Calculated properties

formula; system; theory; remark; result
slab model of the monoclinic HfO2 (010) surface (P21/c, free-standing, 2 cation layers); nothing adsorbed on either face; r2SCAN+rVV10; "not checked against measurements; it may have no barrier to the lower form; only metastable"; mean bond length in cation layer 1 (counted from the surface, mean of both faces) 2.032 Å
slab model of the monoclinic ZrO2 (011) surface (P21/c, free-standing, 8 cation layers); peroxide-type oxygen adsorption on both sides, 3 O per side per 38 Å² cell; r2SCAN+rVV10; not checked against measurements; "mean bond length in cation layer 1 (counted from the surface, mean of both faces) 2.157 Å; mean bond length in cation layer 2 (counted from the surface, mean of both faces) 2.156 Å; mean bond length in cation layer 3 (counted from the surface, mean of both faces) 2.150 Å; mean bond length in cation layer 4 (counted from the surface, mean of both faces) 2.140 Å"
a free-standing (100) film of 2 cation layers cut from polar orthorhombic (Pca21) Hf0.5Zr0.5O2; polar axis c, Hf and Zr in alternate planes, with 2 × (O replaced by 2 F) on each face per 26 Å² cell; r2SCAN+rVV10; not checked against measurements; "mean bond length in cation layer 1 (counted from the polarization's positive face) 2.095 Å; mean bond length in cation layer 2 (counted from the polarization's positive face) 2.091 Å"
free-standing α-Al2O3(0001) slab (corundum, R-3c) with 8 cation layers; HCl adsorbed on both surfaces at 1 per 20 Å² each, indexed to lattice parameters 4.8, 4.8 and 13.0 Å; r2SCAN+rVV10; not checked against measurements; "mean bond length in cation layer 1 (counted from the surface, mean of both faces) 1.868 Å; mean bond length in cation layer 2 (counted from the surface, mean of both faces) 1.898 Å; mean bond length in cation layer 3 (counted from the surface, mean of both faces) 1.899 Å; mean bond length in cation layer 4 (counted from the surface, mean of both faces) 1.898 Å"